Simulation summary

| Compound | Symmetry | Case | Method | Remark | Result | experimental value |
|---|---|---|---|---|---|---|
| V11Ir | Immm | - | DFT-PBEsol | without LO-TO splitting | highest phonon wavenumber at q = 0 (without LO–TO splitting) 303 cm-1 | - |
| Pd1 S5 | C2/m | - | hybrid DFT (HSE06) | - | calculated band-gap energy 0.97 eV | - |
| Co7Pd2 | P-62m | - | PBEsol+SOC | - | average DOS within approximately ±0.2 eV of the Fermi level 0.971 states/eV per atom; largest atomic spin magnetic moment 1.729 μB; highest atom-resolved orbital moment mL in absolute value 0.073 μB | - |
| Ni4 Rh1 | I4/mmm | (001) in-plane biaxial strain of +2% | rVV10 | doubtful: the k-mesh, or the interpolation on it, may be too coarse | magneto-crystalline anisotropy energy per atom (positive values indicate an easy axis) 0.086 meV per atom; Ku 1.148 MJ/m³ | - |
| Al3 Mn4 Ta1 | P4/mmm | - | DFT (r2SCAN) | doubtful: the run may have ended in a false, metastable or unconverged electronic or spin state | unit cell dimension a 3.052 Å; c-axis length 11.59 Å; calculated density 7.408 g/cm³; mean distance to the closest neighbouring atom 2.576 Å | - |
| C1 Mo1 Si2 Ti1 Y2 | Cm | Cm configuration, 100% heteroatomic pairs | DFT (r2SCAN) | - | average DOS within approximately ±0.4 eV of the Fermi level 0.562 states/eV per atom | - |
| Ga2 In4 S1 Se5 | P3m1 | +2.4% uniaxial deformation along [11̄00], cell otherwise fixed | HSE06+D3 | - | mean distance to the closest neighbouring atom 2.567 Å; shortest center-to-vertex distance in the S coordination polyhedron 2.528 Å; longest S–X distance (X = first-shell neighbor) 2.539 Å | - |
| C1 Mo2 N3 Nb2 | P3m1 | - | r2SCAN+rVV10 | - | average DOS within approximately ±0.2 eV of the Fermi level 0.364 states/eV per atom | - |
| HfZrB4 | P6/mmm | -1% biaxial strain in the (10-10) plane | PET-OMat-S (machine-learned potential) | - | strain energy 3.860 meV per atom; ⟨σ∥⟩ (tension positive) -6.262 GPa | - |
| Hg2 S3 Te1 Zn2 | P4mm | - | PET-OMat-S (machine-learned potential) | - | volume per atom 22.9 Å³/atom | - |
| Ru1 Ta1 | P4/nmm | - | PBEsol+SOC | - | average DOS within approximately ±0.2 eV of the Fermi level 0.892 states/eV per atom | - |
| Al5 Ni4 Ti1 | P4/mmm | - | MEAM (force field) | doubtful: it relaxed to a cell whose proportions differ from the given one's by over 8% | G_Hill 78.59 GPa; isotropic Young's modulus in the Voigt–Reuss–Hill (VRH) scheme 201.6 GPa; C11 211.1 GPa; C12 102.9 GPa; C13 137.0 GPa; C33 223.7 GPa | - |
| L1₁-ordered PtCu | - | (101̄0) in-plane biaxial strain of +1.6% | DFT (r2SCAN) | - | average DOS within approximately ±0.2 eV of the Fermi level 0.392 states/eV per atom; mean Fermi speed 8.042 10⁵ m/s; strain energy 7.145 meV per atom; ⟨σ∥⟩ (tension positive) 5.270 GPa | - |
| Mg1 O5 V2 | Cmcm | uniaxial [001] strain of -1.2% | DFT (r2SCAN) | - | volume per atom 12.6 Å³/atom | - |
| Co4 Ru1 Si5 | Cmmm | - | PBEsol+DMFT | - | largest lasting magnetic moment of any d shell in the paramagnetic regime 0.256 μB; largest unscreened (instantaneous) d-shell local moment 1.382 μB; ratio of the quasiparticle effective mass to the band mass 1.450 | - |
| C10H34N4Rb2O22P4 | P-1 | - | r2SCAN+D3(BJ) | doubtful | volume per atom 9.4 Å³/atom | - |
| Be5 Cd3 S4 Se4 | P3m1 | at p = 8 GPa | MACE-MPA-0 (machine-learned potential) | - | volume per atom 18.0 Å³/atom | - |
| Cu3 Ni1 | P4/mmm | - | vdW-DF-cx | - | average DOS within approximately ±0.2 eV of the Fermi level 0.582 states/eV per atom; mean Fermi speed 4.836 10⁵ m/s | - |
| Ba1 Cr2 Ga1 O8 | P3̄ | ferromagnetically ordered | DFT-PBEsol | - | E_form -2.13 eV/atom | - |
| C2 Cu4 Ge1 Sc2 Si1 | Amm2 | - | r2SCAN+rVV10 | - | E_form -0.12 eV/atom | - |
| Ir1 Pt5 | C2/m | at p = 4 GPa | DFT-PBEsol | - | average DOS within approximately ±0.2 eV of the Fermi level 1.528 states/eV per atom | - |
| Ca2 Mo1 O8 Se1 | I4̄ | +1.8% shear deformation between [110] and [001] | DFT-PBEsol | - | strain energy 0.451 meV per atom; shear stress 0.642 GPa | - |
| In2 S1 Se2 | R3m | - | GW (G0W0@r2SCAN) | - | calculated minimum direct band gap 1.211 eV | - |
| gallium dibromide | C2/m | - | r2SCAN+rVV10 | - | unit cell dimension a 9.758 Å; c-axis length 5.240 Å; calculated density 4.051 g/cm³; mean distance to the closest neighbouring atom 2.367 Å; β (conventional cell) 102.2 deg; shortest center-to-vertex distance in the Br coordination polyhedron 2.310 Å | GaBr2 (phase not stated): density = 3.46 g/cm³ |
| Co2 Fe1 Ni9 | P4/mmm | at p = 4 GPa | DFT-PBEsol | - | compression modulus 253 GPa | - |
| Pb2 V1 | P6₂22 | - | MACE-MPA-0 (machine-learned potential) | not the ground state; doubtful: it relaxed to a cell whose proportions differ from the given one's by over 8%; without LO-TO splitting | highest phonon wavenumber at q = 0 (without LO–TO splitting) 119 cm-1 | - |
| cesium manganese bromide | P6₃/mmc | (0001) in-plane biaxial strain of -1% | DFT-PBEsol | not the ground state | net magnetic moment μ 1.00 μB/atom | - |
| Al9 Cu4 Pt2 | P3̄m1 | - | EAM (force field) | doubtful: it relaxed to a cell whose proportions differ from the given one's by over 8% | C44 18.09 GPa; Voigt-Reuss-Hill Poisson ratio ν_VRH 0.456; vL (polycrystal) 3.964 km s⁻¹; vt (polycrystal) 1.124 km s⁻¹; Debye temperature (elastic) 151.8 K | - |
| Hf1 K1 O6 Ti1 Y1 | F4̄3m | at p = 4 GPa | QSGW | - | calculated minimum direct band gap 4.929 eV | - |
| Al7 As4 P1 Sb2 | R3m | - | PET-MAD-S 1.6 (machine-learned potential) | - | volume per atom 24.3 Å³/atom | - |
| Bi1 Ga4 P3 | I4̄2m | - | DFT (r2SCAN) | - | electron effective mass m* 0.08 m₀ | - |
| lithium metaarsenite | P4/nmm | - | rev-vdW-DF2 | - | E_form -1.49 eV/atom | - |